First-principles data

* S_Si substitutional defect at the (103) symmetric [010]-tilt grain boundary in C11b MoSi₂, A = 0.99 nm² per solute: RPBE (remark: not checked against measurements) solute segregation energy to the energetically preferred site from a substitutional site in bulk MoSi₂ (negative if bound) -0.39 eV